Calculated properties

According to r2SCAN, S at the Σ9 (221)[1-10] symmetric tilt grain boundary in fcc Rh (1.15 solute atoms per nm²) (remark: this method missed its lab check) has a min. E_seg, E(most stable segregation site) − E(most stable site in bulk Rh) of -1.64 eV.